DFT results

[r²SCAN] beta-Ga2O3 (C2/m, monoclinic), nitrogen substitutional on oxygen, threefold (two tetrahedral Ga neighbors) O site, neutral, 1 unpaired electron: N off-site displacement Δr = 0.03 Å